We ran HSE on a (110) film of NbPdZn2 (slab thickness of about 8 Å, indexed in the ordered cell, Nb atoms nearest the surface replaced with W) and found that its density of states within about 0.2 eV of the Fermi level is 0.364 states/eV per atom.

When a (110) film of Sr3Zn2Sn4 (slab thickness of about 9 Å, indexed in the ordered cell, Sn atoms nearest the surface replaced with Ge) is calculated with r²SCAN, the density of states within about 0.2 eV of the Fermi level is 0.386 states/eV per atom.